Calculated properties

Q: What does RPBE at r²SCAN's lattice give for the complex formed by a substitutional Ca impurity at the Y site and a substitutional N impurity at the O site in bixbyite yttria (charge +3, C1 symmetry, local vibrational mode: the highest of 3) (remark: its lab check passed, but had no case like this)?
A: The harm. freq. is 1043 cm⁻¹.

Q: What does r²SCAN molecular dynamics give for the recoil ejection of Mo from the surface of monolayer MoS₂ (PKA: Mo with 6 Mo–S bonds to the surface, depth from topmost atom: 1.56 Å, direction: outward normal, cell: 1.40 nm², temperature: 0 K) (remark: it probably has to squeeze past another atom; from the kinematics of one elastic head-on hit from behind, so not a sputtering threshold)?
A: The lowest helium ion kinetic energy that can impart the threshold recoil is 133 eV, the lowest neon ion kinetic energy that can impart the threshold recoil is 35.6 eV, the lowest argon ion kinetic energy that can impart the threshold recoil is 24.6 eV, the lowest krypton ion kinetic energy that can impart the threshold recoil is 20.5 eV, the lowest xenon ion kinetic energy that can impart the threshold recoil is 20.9 eV and the lowest primary electron energy able to impart the threshold recoil is 572 keV.

Task: estimate the G0W0@ωB97X-D3(BJ)//ωB97X-D3(BJ) result for gaseous InMe2(OAc) (name: (acetato)dimethylindium) (remark: not checked against measurements).
Answer: binding energy of occupied level 2, counted from the highest, with levels of like energy grouped 10.5 eV, binding energy of occupied level 3, counted from the highest, with levels of like energy grouped 10.7 eV, binding energy of occupied level 4, counted from the highest, with levels of like energy grouped 11.0 eV, binding energy of occupied level 5, counted from the highest, with levels of like energy grouped 13.2 eV, binding energy of occupied level 6, counted from the highest, with levels of like energy grouped 13.6 eV and binding energy of occupied level 7, counted from the highest, with levels of like energy grouped 14.0 eV

Task: estimate the HSE06-D3(BJ)//r²SCAN+rVV10 with a ωB97M-V cluster correction result for the reaction Si-O-H* + InMe3 → Si-O-InMe2* + CH4 (next cycle's ligand exchange; following O-H* + SiCl4 → O-SiCl3* + HCl and then O-SiCl3* + H2O → O-SiCl2(OH)* + HCl and then O-SiCl2(OH)* + H2O → O-SiCl(OH)2* + HCl and then O-SiCl(OH)2* + H2O → O-Si(OH)3* + HCl; the grafted Si is bonded to one O of the surface) on (101)-oriented alpha-cristobalite SiO₂ with a silanol number of 4.9 OH/nm2 (all single silanols) (computational cell spanning 1.63 nm^2) (remark: r2SCAN+rVV10 missed its lab check on barriers).
Answer: activation energy E_a measured from the adsorbed state 0.80 eV, E_TS relative to the separated reactants -0.14 eV, E(TS) − E(adsorbed products) 1.58 eV and overall barrier E_b (biggest climb from any state to a downstream state, up to and including desorption) 0.80 eV

Q: What does r²SCAN+rVV10 on rescaled r²SCAN geometries give for Cl migration by the interstitial mechanism in TaN (P-6m2) (at rest Cl takes a site of N and pushes that atom out) (remark: not checked against measurements; the small cell strains the interstitial, raising its energy; the small cell strains the saddle, raising its energy; a lower path may have been missed; reaching this path from the most stable site may cost more)?
A: The migration energy for three-dimensional diffusion excluding zero-point energy is 4.59 eV and the energy barrier to diffusion in 3D with zero-point vibrational energy from r2SCAN is 4.57 eV.

Task: estimate the RPBE//r²SCAN+rVV10 result for the reaction Sn(NMe2)* + 3 F* → Sn vacancy + SnF3(NMe2)(g) at a top Sn atom (originally bonded to 5 O and 1 F) on fluorinated rutile SnO₂(110) surface with F coverage of 9.3 nm⁻² (in-plane supercell area: 1.29 nm2) (remark: not checked against measurements; a ligand is more a radical than an anion; electrons also move or pair; its electronic state is in doubt; sensitive to the slab's thickness).
Answer: energy to desorb the etch product 2.98 eV

Q: What does DFT-r2SCAN give for La at the coincidence boundary between Mo (001) and TiN (001) (most open Mo site, solute density 1/0.79 nm⁻², coincidence cell 8:9, twist 45°, ε(TiN) = -0.7%, -0.7%) (remark: not checked against measurements; an idealized interface, with no sites tried inside the TiN)?
A: The segregation energy from substitutional solution in bulk molybdenum (negative when the solute is bound) is -3.19 eV.

Q: What does r²SCAN on r²SCAN+rVV10 geometries give for a Si atom (in C4H12N2Si; bonded to 2 N, and to O and Ir of the surface) of reacted SiH2(NMe2)2 (split into C4H12N2Si (on Ir and O), H (on O) and H (on Ir)) on Ir(111), with a quarter layer of O in fcc hollows (2×2) (coverage 0.98 per nm²) (remark: other products may be lower)?
A: The Si Bader charge (ground state) is 2.74 e, the Bader charge on Si in the core-hole state, including the charge of the hole is 2.14 e and the Bader electron gain ΔN of the adsorbate in response to core ionization (overestimates the transferred charge) is 1.33.

Task: estimate the DFT-r2SCAN result for an O atom (bonded to 4 Zn; 3.95 Å from the defect) at interstitial H (charge +1; as a hydroxyl; nearest metals Zn at 2.3 Å, Zn at 2.4 Å, Zn at 2.6 Å, Zn at 2.7 Å and Zn at 2.8 Å) in amorphous ternary oxide containing indium and zinc in a mole ratio of 1 to 5 (remark: such values missed their lab check; a learned potential made the glass; includes a lasting rearrangement of the glass).
Answer: C_Q(¹⁷O) -2.00 MHz and η_Q 0.81

Task: estimate the DFT-PBEsol result for the band of the Sn-O stretch of O bonded to Ga, In and Sn (mixed with the In-O stretch of O bonded to Ga, In and Sn; Ga-O stretch of O bonded to Ga, In and Sn; one mode per cell) at the reacting site after the step O-SnMe3* + H2O → O-SnMe2(OH)* + CH4 (earlier: SnMe4 binds at O-H and loses Me as CH4) on amorphous InGaZnO₄ slab bearing 6.9 OH per square nanometer of surface (slab model with a cell area of 1.2 nm²) (remark: one small patch, and a learned potential made the glass; another conformer than in r2SCAN+rVV10; the product may have lower forms).
Answer: mean length of the bonds involved in the stretch 2.050 Å

Task: estimate the r²SCAN on HSE06 geometries result for a substitutional vanadium impurity at the B site in c-boron nitride (charge -1, spin 3/2, about C3v symmetry, nucleus: N with 4 B at 1.56 to 1.59 Å, 3.01 Å from the atom with the most spin, mean of 3 alike) (remark: in a test radical the isotropic part was over 25% off the all-electron value).
Answer: ¹⁴N isotropic hyperfine coupling constant 3.02 MHz and nitrogen-14 anisotropic hyperfine parameter (A∥ − a)/2 0.18 MHz

Q: What does DFT-r2SCAN give for an O atom (bonded to 4 Zn; 3.01 Å from the defect) at interstitial H (charge -1; as a hydroxyl; nearest metals Zn at 2.2 Å, Zn at 2.4 Å, Zn at 2.5 Å, Zn at 2.6 Å and Zn at 2.7 Å) in amorphous ternary oxide containing gallium and zinc in a mole ratio of 1 to 2 (remark: not checked against measurements; a learned potential made the glass; metals trap two of the electrons, and in HSE06 such forms are almost never as stable as charge +1; includes a lasting rearrangement of the glass; without the cell's charged background, about 0.2 eV higher per unit of positive charge; with the core hole its sign may differ)?
A: The initial-state contribution to the O 1s binding energy shift from the average over O atoms in the defect-free film is -0.54 eV and the O 1s BE shift (initial state only, same atom, defective minus pristine) is -0.37 eV.

Task: estimate the DFT-PBEsol result for the band of the antisymmetric C-H stretch of CH3 bonded to Ru (2 modes per cell) at the reacting site after the step InMe3 → InMe2* + Me* on Ru(0001), with a quarter layer of O in hcp hollows (2×2) (1.0 nm² cell) (remark: not checked against measurements; another conformer than in r2SCAN+rVV10; the product may have lower forms).
Answer: I_IR per cell (E ⊥ surface) 0.1 km/mol

Task: estimate the DFT-HSE06 result for interstitial N near the interface of SiO2 on Si3N4 (5.9 Å into the amorphous Si3N4 from interface 1, bonded to 3 Si at charge +1, bonded to 3 Si at charge -1, Fermi level at the VBM of amorphous Si3N4, against N2 molecules) (remark: one site in one model; the defect moves or rebonds away from this site; not checked against measurements).
Answer: ΔH_f (q = +1) 0.87 eV

Q: What does rev-vdW-DF2 give for the elementary step SiH₃Cl* → SiH₂Cl* + H* on NiSi(111) (Ni/Si termination, Cl precoverage 6.9 nm⁻²) (periodic surface cell of 1.16 square nanometres) (remark: this method missed its lab check on clean surfaces' barriers; any barrier to entering the layer is left out)?
A: The apparent activation barrier, referenced to the gas-phase reactant is 0.25 eV.

Task: estimate the HSE06 on r²SCAN geometries result for an O atom (bonded to 2 In and 1 Ga; 3.28 Å from the defect) at an O vacancy with one H 4.0 Å away (charge -1; as H on metal; the missing O was bonded to 2 In and 2 Zn; the metals nearest to the vacant site are Ga at 1.6 Å, In at 1.6 Å, Zn at 2.1 Å, Ga at 3.2 Å and Zn at 3.4 Å) in non-crystalline In–Ga–Zn oxide with [In]:[Ga]:[Zn] = 3:1:1 (remark: such values missed their lab check; a learned potential made the glass; it may ionize in a larger cell; metals trap two of the electrons, and in HSE06 such forms are almost never as stable as charge +1).
Answer: C_Q(¹⁷O) 2.27 MHz

Task: estimate the optB88-vdW//rev-vdW-DF2 result for the reaction Co(acac)3* → Co(CH3C(O)CHC(CH2)O)(acac)2* + H* on Si-terminated CoSi2(111) precovered with 6.1 H per nm² (1.49 nm² cell, acac: acetylacetonate) (remark: the same calculation in rev-vdW-DF2 missed its lab check on clean surfaces' barriers; it binds differently on the clean surface).
Answer: transition-state energy relative to that on the clean surface, both referenced to the gas phase 0.01 eV

Q: What does r²SCAN on r²SCAN+rVV10 geometries give for an N atom (bonded to 2 C and Sn; one of 2 alike) of intact adsorbed Sn(NMe2)4 on clean (111) surface of copper (surface concentration Γ = 0.67 nm⁻²) (remark: partly dissociated, with a bond stretched by over 18%; at best metastable, as a reacted form is lower)?
A: The N Bader charge (ground state) is -1.27 e, the Bader charge on N in the core-hole state, including the charge of the hole is -1.19 e and the Bader electron gain ΔN of the adsorbate in response to core ionization (overestimates the transferred charge) is 0.64.

Task: estimate the r²SCAN+rVV10 result for a free-standing (111) film of 6 cation layers cut from polar orthorhombic (Pca21) HfO2 (polar axis c, with 1 × (OH⁻ added on the positive face and H⁺ added on the negative face), doped with 2 Gd for Hf and 1 O vacancy per 45 Å² cell, dopants in the outermost cation layer at the polarization's positive face) (remark: not checked against measurements; includes a lasting rearrangement of the host; sensitive to the arrangement of H; the k-mesh can miss a band edge; 4f levels left out).
Answer: ionisation energy E_I on the P+ side 5.95 eV, E_vac − E_VBM at the negative polar surface 6.30 eV, depth of the conduction band minimum below the vacuum level of the positive polar face 1.20 eV, electron affinity (negative polarization face) 1.56 eV and calculated band gap E_g (counting any surface states) 4.7 eV

Task: estimate the binary-encounter-Bethe (BEB) theory on G0W0 levels//ωB97X-D3(BJ) result for gaseous TiCl3(OH) (name: trichloro(hydroxo)titanium) (remark: not checked against measurements).
Answer: total electron ionization (EI) cross-section maximum 15.4 Å² and position of the maximum in the electron ionisation cross-section 74 eV

Task: estimate the PW6B95-D3(BJ)//ωB97X-D3(BJ) result for the gas-phase reaction between Co(acac)2 and SiH₂Cl₂ that forms Co(acac)Cl and SiH₂ClOC(CH₃)(CHC(CH₃)(O)) (acac: acetylacetonate) (remark: not checked against measurements; the saddle lies below the separated products).
Answer: Δ‡H at 298 K (quartet path, vs. separated reactants) 17.6 kJ/mol

Task: estimate the HSE06-D3(BJ)//r²SCAN+rVV10 result for the etch step (*N)SiF3 + H2O(g) → *NH + SiF3(OH)(g) (H2O breaking the last Si-N back bond; once the site has reacted with 2 HF) on β-Si₃N₄(0001) slab covered with 6.0 F/nm² and 6.0 NH/nm² (lateral cell size: 1.50 nm²) (remark: one edge is a state of the slab's back).
Answer: vacuum-referenced energy of the slab's lowest unoccupied state after reaction and desorption of any volatile product -1.70 eV

Q: What does rev-vdW-DF2 give for the reaction Cu(cyclo[CH2CH2CHCHCH2CHCHCH])(hfac)* → Cu(hfac)* + cyclo[CH2CH2CHCHCH2CHCHCH]* on Al/Cu-terminated θ-CuAl2(101) (hfac: hexafluoroacetylacetonate) (remark: this method puts whole depositions too far uphill; a bond is so stretched that an adsorbate may be little more than its pieces)?
A: The reaction energy for separately adsorbed reactants and products is -0.46 eV.

Task: estimate the rev-vdW-DF2 with HSE06 band edges result for a substitutional Sn impurity at the S site in Ge₄Se₃S (No. 2) (ordered compound, μ_i set to the pure elements) (remark: not checked against measurements).
Answer: formation energy (E_F = E_g/2) 2.20 eV and q minimizing the formation energy E_f(q) at E_F = E_g/2 above the VBM 0.00 e